Simulation summary

[r2SCAN on HSE06 geometries] monoclinic zirconia (P2_1/c), Pt atom occupying a Zr lattice site, charge -1, spin 1/2, about C1 symmetry, nucleus: O with 1 Pt at 1.99 Å and 2 Zr at 2.06 to 2.09 Å, 1.99 Å from the atom with the most spin (remark: this charge is never the stable one; in a test radical the isotropic part was over 25% off the all-electron value): isotropic ¹⁷O hyperfine coupling a = -6.64 MHz, axial ¹⁷O hyperfine coupling b (A∥ = a + 2b) = -2.23 MHz
[r2SCAN on HSE06 geometries] α-quartz SiO2 (P3221), Bi on Si's site, charge 0, spin 1/2, about C1 symmetry, nucleus: O with 2 Si at 1.59 to 1.60 Å, 2.54 Å from the atom with the most spin (remark: in a test radical the isotropic part was over 25% off the all-electron value): isotropic ¹⁷O hyperfine coupling a = -10.2 MHz, axial ¹⁷O hyperfine coupling b (A∥ = a + 2b) = -2.78 MHz
[DD-PBE0 on HSE06 geometries] MgO (magnesium oxide), pair made of a F atom occupying an O lattice site and a Ti atom occupying a Mg lattice site, charge +1, spin 1, about C4v symmetry, nucleus: O with 5 Mg at 2.09 to 2.14 Å and 1 Ti at 2.13 Å, 2.13 Å from the atom with the most spin, mean of 4 alike: isotropic ¹⁷O hyperfine coupling a = 0.94 MHz, axial ¹⁷O hyperfine coupling b (A∥ = a + 2b) = -2.08 MHz, quadrupole coupling eQVzz/h of ¹⁷O = 0.35 MHz, net spin on the atom (in its Voronoi cell) = 0.034 electrons
[HSE06 hybrid DFT] ordered Hf0.5Zr0.5O2 (Pc), pair made of a F atom occupying an O lattice site and a Sr atom occupying a Hf lattice site, polar orthorhombic phase, Hf and Zr in alternate (001) planes, charge 0, spin 1/2, on the O site with 2 Hf and 1 Zr at a mean 2.11 Å, about C1 symmetry, nucleus: O with 2 Hf at 2.05 to 2.13 Å and 1 Zr at 2.17 Å, 2.71 Å from the atom with the most spin (remark: this charge is never the stable one; the defect's images may have set the spin's place): isotropic ¹⁷O hyperfine coupling a = -4.98 MHz, axial ¹⁷O hyperfine coupling b (A∥ = a + 2b) = -5.16 MHz, quadrupole coupling eQVzz/h of ¹⁷O = 1.16 MHz, field-gradient asymmetry η = 0.58, net spin on the atom (in its Voronoi cell) = 0.028 electrons, net s spin on the atom (in its PAW sphere) = 0.001 electrons